DFT results

Crystal & Case & Method & Remark & log10 of the ZPE-corrected reverse rate constant in s⁻¹ at 125 °C & log10 of the ZPE-corrected reverse rate constant in s⁻¹ at 400 °C \\
\hline
O vacancy in the vicinity of the a-InGaZnO$_{4}$/a-SiO$_{2}$ interface (model no. 2) & 1.2 Å into the amorphous InGaZnO4 from interface 1, total charge 0, reaction: the O vacancy + H2 → 2 H on its cations & HISS + transition-state theory with a kT/h prefactor & one path at one site in one model; an end point may not be fully relaxed; the products have a lower arrangement; not checked against measurements & -1.7 & 4.5 \\
SiO$_{2}$/Si(001) interface (model 2) & Si dangling bond (backed by three Si, a centre of the Pb family) near the interface, 1.2 Å into the Si from interface 2, total charge 0, reaction: Si-H + HF → Si-F + H2 & RPBE + transition-state theory with a kT/h prefactor & one path at one site in one model; the products have a lower arrangement; not checked against measurements & -8.9 & 0.2 \\
near-interface dangling-bond defect on a Si atom bonded to three C atoms, in SiO$_{2}$ on the polar (0001)/(000-1) surfaces of 4H-SiC & 0.8 Å into the 4H-SiC from interface 1, the Si face, (0001), of 4H-SiC against SiO2, total charge 0, reaction: Si-Cl + H2O → Si-OH + HCl & r2SCAN + transition-state theory with a kT/h prefactor & one path at one site in one model; an end point may not be fully relaxed; the path dips below its end; not checked against measurements & -11.2 & -1.1 \\
SiO$_{2}$ on biaxially strained Si$_{0.75}$Ge$_{0.25}$(001) (in-plane lattice constant of Si) & Si dangling bond (backed by two Si and one Ge, a model of the Pb1 centre) near the interface, 1.0 Å into the Si0.75Ge0.25 from interface 1, total charge +1, reaction: Si-H → bare Si + H in a nearby bond & r2SCAN + transition-state theory with a kT/h prefactor & one path at one site in one model; the same calculation in HSE06 missed its lab check & 6.5 & 9.3 \\
silicon dangling bond with two N neighbors and one O neighbor, near the interface between Si(001) and Si$_{4}$O$_{5}$N$_{2}$ & 4.1 Å into the amorphous Si4O5N2 from interface 1, total charge 0, reaction: Si-H + HF → Si-F + H2 & RPBE + transition-state theory with a kT/h prefactor & one path at one site in one model; an end point may not be fully relaxed; more than one step, with one saddle converged; the products have a lower arrangement; not checked against measurements & -9.0 & 0.2 \\
Si_2O≡Si dangling bond near the Si(001)/HfSiO$_{4}$ interface & 0.6 Å into the Si from interface 2, the lower (001) face of Si against HfSiO4, total charge 0, reaction: Si-H → bare Si + H in a nearby bond & HSE06 + transition-state theory with a kT/h prefactor & one path at one site in one model; the products have a lower arrangement; this method missed its lab check & 7.0 & 9.6 \\